Computed values

- Sn diffusion along the coincidence interface between Cu (111) and the (0001) face of β-Si3N4, 9:1 lattice match, 0° rotation, strains of -0.3% and -0.3% in Si3N4: DFT (PBEsol) (remark: the same calculation in r2SCAN missed its lab check; an idealized interface; may depend on the cell's width) migration activation energy Em of interstitial(cy) Sn parallel to [-101] 2.39 eV, migration activation energy Em of interstitial(cy) Sn parallel to [1-21] 2.39 eV